Relaxed structures from a DFT study of these cases:
- a Si vacancy with added H near the interface of Si3N4 on Si(001)
- a Si vacancy near the interface of Si3N4 on Si(001)

They can include metastable forms and reference structures, such as a clean host or a free molecule. Learned potentials proposed many of the starting structures, and made any amorphous part.

A periodic cell (H19N72Si162, net moment 1 μB), relaxed in r2SCAN:
253
Lattice="11.5491 0 0 0 11.5491 0 0.5542 0.4135 28.1478" pbc="T T T"
N 6.86 3.528 0.025
N 11.404 5.027 0.08
Si 6.57 8.949 0.054
N 6.561 10.637 0.12
H 0.12 5.984 0.279
N 4.041 3.934 0.458
N 4.162 0.221 0.567
Si 9.718 0.456 0.799
Si 9.93 4.553 0.981
Si 9.727 8.463 0.974
Si 2.483 3.463 1.146
Si 5.643 3.798 1.216
Si 2.554 11.521 1.24
Si 2.817 7.729 1.329
Si 5.65 11.416 1.414
Si 5.213 7.833 1.55
Si 9.97 2.366 2.224
Si 2.129 5.667 2.346
Si 9.773 6.386 2.375
Si 5.886 5.807 2.512
Si 9.634 10.204 2.482
Si 5.993 1.919 2.583
Si 2.166 9.641 2.58
Si 2.269 1.808 2.707
Si 5.72 9.68 2.933
Si 8.037 2.162 3.733
Si 0.186 6.054 3.702
Si 0.202 2.148 3.796
Si 7.876 6.048 3.772
Si 0.1 9.886 3.772
Si 3.967 5.771 3.892
Si 7.829 9.85 3.957
Si 4.145 1.931 4.063
Si 3.843 9.735 4.225
Si 0.181 4.111 5.117
Si 7.931 4.081 5.125
Si 0.165 7.924 5.141
Si 0.163 0.224 5.205
Si 7.895 0.27 5.236
Si 7.855 7.883 5.241
Si 4.046 3.929 5.309
Si 3.948 7.699 5.325
Si 4.004 0.121 5.502
Si 9.828 4.066 6.528
Si 9.808 0.182 6.617
Si 2.06 4.033 6.571
Si 6.02 4.034 6.568
Si 2.013 7.844 6.615
Si 5.935 7.835 6.6
Si 9.81 7.854 6.555
Si 2.01 0.201 6.699
Si 6.012 0.186 6.694
Si 9.81 2.161 7.93
Si 5.974 2.15 7.988
Si 2.036 2.155 7.994
Si 2.046 5.934 7.968
Si 5.97 5.935 7.968
Si 9.812 5.954 7.956
Si 5.973 9.749 7.977
Si 2.058 9.76 7.98
Si 9.805 9.757 7.956
Si 4.004 2.159 9.303
Si 7.905 2.159 9.328
Si 7.883 5.946 9.334
Si 4.004 5.962 9.285
Si 7.885 9.732 9.345
Si 4.014 9.765 9.299
Si 11.685 2.16 9.363
Si 11.711 5.928 9.363
Si 11.71 9.742 9.365
Si 4.011 0.171 10.577
Si 7.894 0.181 10.593
Si 11.709 0.178 10.627
Si 3.992 4.087 10.681
Si 7.863 4.067 10.746
Si 4.01 7.845 10.707
Si 11.725 4.059 10.778
Si 7.862 7.818 10.762
Si 11.73 7.816 10.772
Si 2.1 0.246 11.94
Si 5.95 0.252 11.89
Si 9.792 11.69 11.973
Si 2.133 4.045 12.132
Si 9.791 4.047 12.112
Si 5.885 4.052 12.069
Si 5.898 7.833 12.129
Si 9.792 7.78 12.127
Si 2.131 7.84 12.154
Si 5.643 2.093 13.306
Si 9.788 2.05 13.32
Si 2.08 9.898 13.32
Si 5.971 9.906 13.262
Si 2.38 2.08 13.376
Si 9.793 9.769 13.352
Si 2.146 5.92 13.634
Si 5.859 5.897 13.589
Si 9.794 5.902 13.604
Si 0.292 2.014 14.521
Si 7.708 2.005 14.459
Si 4.049 10.173 14.564
Si 7.854 9.752 14.668
Si 11.713 9.798 14.704
Si 7.796 5.832 14.929
Si 11.758 5.915 14.999
Si 4.019 6.033 15.195
H 4.209 1.694 15.661
Si 7.833 11.737 15.908
Si 7.822 3.7 16.043
Si 4.123 8.35 15.968
Si 11.658 11.753 15.998
Si 11.724 3.753 16.065
Si 7.767 7.867 16.129
Si 11.825 7.987 16.229
Si 4.042 0.338 16.251
H 9.595 9.799 17.147
Si 9.685 0.675 17.261
Si 9.779 3.133 17.257
Si 9.729 8.308 17.298
Si 3.973 4.265 17.42
Si 2.332 8.701 17.379
Si 6.068 11.667 17.438
Si 1.975 11.795 17.419
Si 5.926 8.546 17.459
Si 6.196 3.186 17.686
Si 1.743 3.286 17.768
N 6.139 10.108 18.24
N 2.096 10.248 18.272
N 6.34 1.529 18.489
N 1.584 1.631 18.517
N 2.751 7.421 18.52
N 5.64 7.347 18.698
H 6.388 6.669 18.817
N 9.793 3.983 18.867
N 1.271 4.536 18.942
H 11.561 7.177 18.884
H 6.919 10.059 18.909
N 6.689 4.331 18.963
N 4.001 5.031 19.247
Si 4.161 6.852 19.36
N 11.118 9.89 19.45
Si 9.914 11.158 19.394
Si 1.332 7.331 19.515
Si 9.811 8.71 19.608
Si 8.247 4.058 19.694
Si 11.289 4.239 19.768
Si 1.228 10.147 19.793
Si 0.754 1.355 20.075
N 8.735 10.072 20.12
Si 6.45 1.661 20.235
Si 5.403 4.257 20.167
N 10.644 0.859 20.259
Si 2.396 4.875 20.253
H 10.022 1.638 20.444
N 1.624 8.72 20.533
N 7.836 2.616 20.645
N 5.116 2.681 20.69
N 0.499 2.926 20.667
N 1.724 6.326 20.797
N 1.575 11.523 20.825
H 4.027 10.281 20.85
N 9.297 7.756 20.988
H 6.162 8.708 20.98
N 8.395 5.046 21.108
N 4.126 7.113 21.124
N 10.945 5.065 21.278
N 6.008 0.545 21.513
H 6.511 5.795 21.53
Si 2.562 7.715 21.511
N 5.761 5.117 21.598
Si 8.359 9.213 21.605
Si 9.597 6.154 21.695
N 6.629 9.2 21.74
N 3.109 4.364 21.753
N 3.998 10.386 21.867
Si 8.313 3.586 22.017
Si 11.254 3.491 22.057
Si 4.897 1.773 22.155
Si 4.28 5.692 22.193
Si 2.658 11.459 22.225
N 3.181 1.564 22.346
Si 5.71 10.555 22.297
N 9.796 2.777 22.399
H 11.6 8.77 22.494
Si 2.517 3.094 22.812
H 11.036 11.562 22.798
N 11.319 7.967 23.045
N 2.432 8.067 23.1
N 0.839 3.042 23.214
N 8.977 9.533 23.233
N 9.305 6.412 23.428
N 7.995 3.802 23.722
N 5.454 2.02 23.807
Si 9.832 8.08 23.836
N 2.115 10.827 23.802
N 10.908 11.516 23.809
N 8.235 0.935 23.856
Si 9.113 2.405 23.918
N 4.237 5.935 23.891
Si 1.119 7.423 23.924
N 6.064 10.809 24.001
N 1.377 5.778 24.066
H 4.459 7.915 24.227
Si 9.244 11.073 24.181
N 3.111 3.527 24.338
Si 2.686 9.237 24.313
Si 6.601 0.867 24.442
H 0.617 5.264 24.506
Si 8.404 5.321 24.49
Si 2.84 5.193 24.733
N 4.319 8.812 24.681
Si 11.996 2.737 24.838
Si 0.817 11.533 24.772
N 7.054 6.297 24.882
Si 5.508 5.636 25.011
N 10.291 2.502 25.079
Si 4.481 2.787 25.059
N 1.42 8.423 25.317
Si 5.572 9.758 25.291
N 1.313 1.481 25.522
N 10.112 8.394 25.556
N 5.247 4.134 25.778
N 11.96 4.085 25.889
N 8.822 10.831 25.855
N 9.127 4.877 26.017
N 11.911 10.706 26.144
N 6.586 1 26.182
N 3.936 1.728 26.304
Si 10.322 3.719 26.256
N 6.991 8.835 26.278
Si 11.681 9.03 26.264
Si 6.776 7.073 26.443
Si 8.831 9.219 26.358
N 2.824 5.328 26.469
N 4.749 10.574 26.512
N 5.197 6.515 26.555
Si 2.318 1.714 26.939
Si 5.044 0.627 26.997
H 4.053 10.029 27.003
Si 8.012 11.934 27.032
Si 4.451 5.056 27.064
Si 1.425 4.573 27.153
H 10.295 3.251 27.638
Si 8.59 5.078 27.688
N 7.798 6.578 27.684
Si 12.008 11.074 27.825
N 9.045 1.33 27.892
N 2.066 3.18 27.929
H 2.994 8.326 28.044
N 11.613 9.243 28.026
N 2.047 11.882 27.991
H 7.756 2.974 28.124
H 8.383 7.309 28.08
N 8.851 8.996 28.065

A periodic cell (H19N72Si162, charge +1), relaxed in r2SCAN:
253
Lattice="11.5491 0 0 0 11.5491 0 0.5542 0.4135 28.1478" pbc="T T T"
N 6.875 3.52 0.021
N 11.414 5.025 0.093
Si 6.576 8.945 0.053
N 6.56 10.633 0.113
H 0.126 5.984 0.288
N 4.057 3.922 0.455
N 4.17 0.218 0.567
Si 9.725 0.445 0.809
Si 9.937 4.548 0.982
Si 9.736 8.456 0.976
Si 2.5 3.45 1.146
Si 5.659 3.785 1.212
Si 2.564 11.508 1.238
Si 2.841 7.707 1.334
Si 5.659 11.405 1.412
Si 5.236 7.816 1.555
Si 9.987 2.352 2.225
Si 2.153 5.643 2.346
Si 9.791 6.373 2.384
Si 5.912 5.787 2.514
Si 9.655 10.183 2.499
Si 6.015 1.901 2.579
Si 2.189 9.618 2.582
Si 2.291 1.789 2.706
Si 5.746 9.663 2.936
Si 8.06 2.13 3.735
Si 0.213 6.02 3.701
Si 0.225 2.114 3.793
Si 7.901 6.017 3.783
Si 0.126 9.845 3.784
Si 3.994 5.739 3.892
Si 7.855 9.809 3.975
Si 4.171 1.897 4.059
Si 3.869 9.7 4.229
Si 7.962 4.045 5.129
Si 0.218 4.073 5.113
Si 0.196 0.189 5.206
Si 7.927 0.235 5.243
Si 0.205 7.874 5.154
Si 4.08 3.892 5.305
Si 3.985 7.66 5.327
Si 7.892 7.839 5.269
Si 4.037 0.088 5.503
Si 9.87 4.014 6.521
Si 9.846 0.137 6.621
Si 2.099 3.986 6.568
Si 6.051 3.987 6.569
Si 2.06 7.791 6.628
Si 5.964 7.781 6.62
Si 9.862 7.781 6.58
Si 6.044 0.143 6.698
Si 2.046 0.161 6.702
Si 9.858 2.121 7.93
Si 9.869 9.701 7.949
Si 2.08 2.115 7.999
Si 6.013 2.106 7.993
Si 2.101 5.872 7.979
Si 6.002 5.87 7.987
Si 9.869 5.863 7.988
Si 2.109 9.716 7.979
Si 6.012 9.704 7.981
Si 4.047 2.103 9.313
Si 7.952 2.111 9.321
Si 7.921 5.849 9.346
Si 4.044 5.875 9.323
Si 7.947 9.65 9.316
Si 4.057 9.712 9.311
Si 0.184 2.122 9.37
Si 0.24 5.844 9.395
Si 0.223 9.694 9.369
Si 7.999 11.656 10.528
Si 0.233 11.693 10.626
Si 4.073 11.673 10.593
Si 4.037 3.99 10.743
Si 7.917 7.735 10.735
Si 4.045 7.779 10.705
Si 0.268 3.977 10.844
Si 7.889 3.981 10.793
Si 0.227 7.758 10.761
Si 6.078 11.646 11.811
Si 9.862 11.645 11.949
Si 2.163 11.717 11.967
Si 9.846 4.042 12.12
Si 5.955 7.702 12.083
Si 9.836 7.739 12.107
Si 2.161 7.756 12.146
Si 5.904 3.939 12.165
Si 2.233 3.915 12.268
Si 6.045 9.762 13.174
Si 5.974 1.867 13.322
Si 9.926 2.027 13.265
Si 9.848 9.731 13.321
Si 2.116 9.813 13.3
Si 2.395 1.891 13.589
Si 5.864 5.842 13.624
Si 9.807 5.902 13.621
Si 2.154 5.866 13.655
Si 4.138 10.225 14.406
Si 7.966 1.997 14.499
Si 0.287 1.968 14.616
Si 7.9 9.723 14.616
Si 11.74 9.766 14.699
Si 4.428 1.059 14.967
Si 7.803 5.872 14.953
Si 11.762 5.909 15.016
Si 3.991 6.067 15.192
Si 4.043 8.417 15.885
Si 7.933 11.696 15.873
Si 7.845 3.743 16.044
Si 11.579 11.695 16.035
Si 11.711 3.76 16.09
Si 7.744 7.938 16.156
Si 11.8 7.988 16.248
H 3.088 0.672 16.771
Si 6.015 0.391 17.14
H 9.607 9.829 17.157
Si 9.662 0.68 17.336
Si 9.769 3.147 17.29
Si 9.71 8.34 17.329
Si 5.803 8.696 17.341
Si 3.94 4.35 17.41
Si 2.299 8.757 17.369
Si 1.833 0.297 17.473
Si 6.148 3.301 17.631
Si 1.718 3.317 17.799
N 5.677 10.398 17.862
N 2.103 10.307 18.284
N 6.227 1.63 18.377
N 1.488 1.672 18.547
N 2.727 7.475 18.497
H 4.995 10.447 18.618
N 5.559 7.66 18.737
N 9.791 4.02 18.871
N 6.679 4.393 18.932
H 11.542 7.227 18.9
N 1.26 4.574 18.956
N 4.003 5.121 19.222
H 6.417 7.324 19.164
Si 4.144 6.952 19.359
Si 1.32 7.384 19.516
N 11.116 9.919 19.457
Si 9.896 11.177 19.456
Si 9.802 8.738 19.637
Si 8.228 4.097 19.674
Si 11.279 4.274 19.788
Si 1.222 10.19 19.813
Si 0.71 1.39 20.122
Si 5.399 4.316 20.139
Si 6.403 1.698 20.162
Si 2.396 4.934 20.249
N 8.742 10.089 20.161
N 10.614 0.878 20.32
N 1.639 8.765 20.535
H 9.986 1.642 20.551
N 7.809 2.634 20.59
N 5.092 2.73 20.647
N 0.479 2.965 20.684
N 1.713 6.374 20.793
N 1.558 11.561 20.844
H 6.167 8.804 20.928
H 3.974 10.256 20.879
N 9.271 7.768 20.994
N 8.38 5.058 21.101
N 4.12 7.151 21.124
N 10.932 5.1 21.291
N 5.97 0.576 21.452
H 6.516 5.812 21.546
Si 2.556 7.75 21.519
N 5.751 5.149 21.586
Si 8.343 9.232 21.624
N 3.101 4.401 21.74
Si 9.576 6.171 21.701
N 6.611 9.234 21.737
N 3.982 10.412 21.887
Si 8.29 3.587 21.993
Si 4.888 1.813 22.124
Si 11.234 3.525 22.073
Si 4.274 5.721 22.193
Si 2.648 11.493 22.243
N 3.173 1.601 22.33
Si 5.699 10.594 22.285
N 9.776 2.783 22.375
H 11.593 8.81 22.532
Si 2.506 3.126 22.803
H 11.031 11.572 22.802
N 11.314 7.983 23.049
N 2.426 8.088 23.107
N 0.828 3.068 23.216
N 8.963 9.537 23.248
N 9.296 6.423 23.43
N 7.984 3.811 23.704
N 8.23 0.945 23.848
N 5.449 2.036 23.784
Si 9.827 8.087 23.846
N 2.11 10.85 23.813
N 10.901 11.52 23.813
Si 9.104 2.418 23.905
N 4.231 5.952 23.89
Si 1.115 7.441 23.933
N 6.059 10.835 23.988
N 1.372 5.795 24.075
H 4.46 7.934 24.215
Si 9.237 11.082 24.185
N 3.106 3.545 24.328
Si 2.687 9.257 24.319
Si 6.597 0.889 24.437
H 0.614 5.283 24.522
Si 8.394 5.328 24.485
Si 2.837 5.208 24.739
N 4.322 8.827 24.676
Si 11.996 2.751 24.841
Si 0.805 11.543 24.782
N 7.048 6.307 24.877
Si 4.475 2.797 25.046
Si 5.503 5.647 25.01
N 10.288 2.522 25.059
N 1.423 8.441 25.322
Si 5.576 9.774 25.28
N 1.306 1.492 25.528
N 10.114 8.399 25.562
N 5.245 4.14 25.768
N 11.958 4.092 25.899
N 8.818 10.838 25.856
N 9.12 4.884 26.008
N 6.589 1.015 26.179
Si 10.316 3.727 26.249
N 11.899 10.715 26.152
N 3.936 1.736 26.296
N 6.996 8.84 26.276
Si 11.68 9.037 26.27
Si 6.776 7.078 26.441
Si 8.833 9.225 26.361
N 2.827 5.328 26.475
N 4.753 10.587 26.502
N 5.198 6.517 26.558
Si 2.32 1.715 26.94
Si 5.047 0.638 26.993
H 4.066 10.034 26.998
Si 8.012 11.938 27.032
Si 4.457 5.054 27.065
Si 1.429 4.573 27.162
H 10.267 3.242 27.624
Si 8.594 5.08 27.683
N 7.799 6.579 27.682
Si 12.013 11.072 27.834
N 9.05 1.317 27.906
N 2.072 3.178 27.935
H 3.016 8.3 28.049
N 11.622 9.24 28.032
N 2.054 11.879 27.992
H 7.777 2.968 28.12
H 8.388 7.307 28.076
N 8.858 8.998 28.069

A periodic cell (H19N72Si162, charge +1), relaxed in r2SCAN:
253
Lattice="11.5491 0 0 0 11.5491 0 0.5542 0.4135 28.1478" pbc="T T T"
N 6.86 3.528 0.026
N 11.404 5.027 0.083
Si 6.57 8.949 0.053
N 6.563 10.638 0.124
H 0.111 5.99 0.269
N 4.041 3.933 0.461
N 4.162 0.22 0.572
Si 9.719 0.458 0.796
Si 9.93 4.553 0.979
Si 9.726 8.464 0.973
Si 2.482 3.462 1.146
Si 5.643 3.797 1.215
Si 2.554 11.52 1.24
Si 2.815 7.727 1.327
Si 5.651 11.415 1.415
Si 5.212 7.833 1.548
Si 9.971 2.366 2.22
Si 2.127 5.665 2.343
Si 9.773 6.386 2.372
Si 5.886 5.806 2.509
Si 9.633 10.206 2.48
Si 5.994 1.917 2.582
Si 2.164 9.638 2.578
Si 2.269 1.807 2.707
Si 5.719 9.677 2.933
Si 8.039 2.161 3.727
Si 0.183 6.053 3.697
Si 0.201 2.147 3.792
Si 7.877 6.047 3.766
Si 0.097 9.885 3.767
Si 3.966 5.77 3.887
Si 7.83 9.848 3.953
Si 4.146 1.93 4.059
Si 3.841 9.733 4.222
Si 0.18 4.11 5.11
Si 7.931 4.08 5.116
Si 0.16 7.924 5.135
Si 0.161 0.223 5.198
Si 7.895 0.269 5.229
Si 7.857 7.881 5.235
Si 4.045 3.928 5.303
Si 3.948 7.697 5.319
Si 4.002 0.12 5.497
Si 9.827 4.065 6.521
Si 9.807 0.179 6.61
Si 2.058 4.034 6.561
Si 6.021 4.034 6.558
Si 2.009 7.843 6.603
Si 5.938 7.834 6.589
Si 9.808 7.852 6.553
Si 2.007 0.199 6.691
Si 6.012 0.184 6.686
Si 9.808 2.159 7.92
Si 5.975 2.15 7.975
Si 2.033 2.156 7.981
Si 2.043 5.936 7.955
Si 5.972 5.935 7.956
Si 9.81 5.948 7.953
Si 5.976 9.746 7.964
Si 2.054 9.757 7.967
Si 9.802 9.758 7.952
Si 4.003 2.161 9.284
Si 7.903 2.157 9.319
Si 7.879 5.947 9.331
Si 4.004 5.976 9.262
Si 7.882 9.726 9.341
Si 4.014 9.751 9.275
Si 11.684 2.159 9.352
Si 11.712 5.931 9.356
Si 11.71 9.734 9.358
Si 4.011 0.16 10.537
Si 7.903 0.181 10.582
Si 11.698 0.178 10.613
Si 3.99 4.101 10.645
Si 7.867 4.059 10.738
Si 4.01 7.845 10.7
Si 11.714 4.056 10.765
Si 7.861 7.815 10.762
Si 11.729 7.814 10.771
Si 2.111 0.201 11.907
Si 5.938 0.213 11.863
Si 5.868 4.094 12.05
Si 9.792 11.677 11.974
Si 2.141 4.091 12.104
Si 9.789 4.056 12.115
Si 2.132 7.837 12.148
Si 5.896 7.831 12.124
Si 9.792 7.777 12.124
Si 5.673 2.096 13.213
Si 9.791 2.048 13.297
Si 2.344 2.086 13.263
Si 2.082 9.885 13.327
Si 5.969 9.894 13.269
Si 9.794 9.761 13.356
Si 2.15 5.933 13.645
Si 5.854 5.91 13.602
Si 9.794 5.907 13.609
Si 7.691 2.003 14.493
Si 0.314 2.014 14.555
Si 4.05 10.163 14.57
Si 7.855 9.746 14.67
Si 11.712 9.793 14.706
Si 7.797 5.837 14.932
Si 11.758 5.921 15.001
Si 4.018 6.032 15.213
H 4.201 1.689 15.661
Si 7.835 11.725 15.918
Si 4.124 8.348 15.979
Si 11.66 11.741 16.009
Si 7.817 3.713 16.058
Si 11.729 3.767 16.078
Si 7.769 7.868 16.137
Si 11.829 7.989 16.236
Si 4.045 0.332 16.252
H 9.6 9.8 17.136
Si 9.687 0.678 17.267
Si 9.779 3.136 17.264
Si 9.732 8.311 17.304
Si 3.975 4.27 17.436
Si 2.335 8.702 17.389
Si 6.072 11.669 17.45
Si 1.976 11.796 17.43
Si 5.928 8.546 17.468
Si 6.194 3.188 17.701
Si 1.746 3.288 17.782
N 6.138 10.11 18.244
N 2.098 10.25 18.276
N 6.341 1.531 18.494
N 1.586 1.632 18.519
N 2.75 7.42 18.522
N 5.637 7.346 18.701
H 6.392 6.681 18.84
N 9.794 3.984 18.866
N 1.271 4.538 18.946
H 11.562 7.176 18.884
H 6.907 10.061 18.927
N 6.689 4.332 18.969
N 4.002 5.031 19.249
Si 4.16 6.853 19.368
N 11.118 9.892 19.446
Si 9.914 11.157 19.404
Si 1.331 7.33 19.522
Si 9.81 8.712 19.614
Si 8.248 4.059 19.701
Si 11.289 4.24 19.774
Si 1.228 10.149 19.802
Si 0.756 1.356 20.085
N 8.734 10.073 20.122
Si 6.452 1.661 20.246
Si 5.405 4.258 20.178
N 10.645 0.864 20.255
Si 2.395 4.875 20.263
H 10.022 1.638 20.461
N 1.625 8.72 20.534
N 7.84 2.616 20.646
N 5.118 2.681 20.695
N 0.501 2.928 20.67
N 1.724 6.327 20.802
N 1.575 11.524 20.829
H 4.03 10.291 20.852
N 9.295 7.757 20.988
H 6.157 8.7 20.992
N 8.397 5.046 21.11
N 4.125 7.115 21.127
N 10.946 5.066 21.28
N 6.008 0.544 21.516
H 6.513 5.799 21.538
Si 2.562 7.718 21.517
N 5.762 5.122 21.603
Si 8.357 9.213 21.612
Si 9.599 6.156 21.7
N 6.629 9.2 21.743
N 3.113 4.363 21.757
N 3.998 10.386 21.869
Si 8.316 3.587 22.022
Si 11.255 3.491 22.064
Si 4.897 1.772 22.162
Si 4.281 5.694 22.201
Si 2.66 11.458 22.233
N 3.181 1.564 22.347
Si 5.71 10.553 22.304
N 9.798 2.775 22.401
H 11.602 8.783 22.515
Si 2.519 3.093 22.819
H 11.038 11.559 22.802
N 11.319 7.966 23.045
N 2.431 8.068 23.105
N 0.841 3.042 23.216
N 8.979 9.533 23.235
N 9.305 6.413 23.43
N 7.997 3.802 23.724
N 5.454 2.02 23.811
Si 9.833 8.079 23.841
N 2.115 10.826 23.806
N 10.908 11.515 23.812
N 8.235 0.935 23.858
Si 9.114 2.404 23.922
N 4.237 5.937 23.896
Si 1.119 7.421 23.928
N 6.065 10.808 24.006
N 1.378 5.777 24.066
H 4.458 7.913 24.235
Si 9.245 11.074 24.185
N 3.113 3.528 24.342
Si 2.686 9.236 24.319
Si 6.601 0.867 24.447
H 0.618 5.263 24.508
Si 8.404 5.322 24.494
Si 2.84 5.194 24.738
N 4.32 8.813 24.684
Si 11.997 2.737 24.842
Si 0.817 11.533 24.776
N 7.055 6.298 24.885
Si 5.509 5.637 25.016
N 10.293 2.503 25.082
Si 4.482 2.788 25.064
N 1.42 8.421 25.321
Si 5.572 9.758 25.296
N 1.314 1.481 25.526
N 10.112 8.394 25.559
N 5.248 4.135 25.782
N 11.961 4.086 25.89
N 8.823 10.832 25.858
N 9.128 4.878 26.02
N 11.911 10.705 26.147
N 6.585 1 26.186
N 3.936 1.729 26.309
Si 10.324 3.72 26.258
N 6.992 8.836 26.282
Si 11.681 9.029 26.267
Si 6.776 7.074 26.447
Si 8.831 9.22 26.361
N 2.824 5.329 26.473
N 4.75 10.574 26.517
N 5.198 6.516 26.559
Si 2.318 1.714 26.942
Si 5.044 0.628 27
H 4.049 10.03 27.004
Si 8.012 11.935 27.034
Si 4.451 5.057 27.067
Si 1.425 4.574 27.155
H 10.3 3.254 27.641
Si 8.589 5.078 27.689
N 7.797 6.578 27.69
Si 12.009 11.073 27.827
N 9.045 1.333 27.894
N 2.065 3.18 27.933
H 2.991 8.325 28.043
N 11.614 9.242 28.03
N 2.047 11.882 27.994
H 7.755 2.973 28.122
H 8.386 7.308 28.081
N 8.851 8.996 28.068
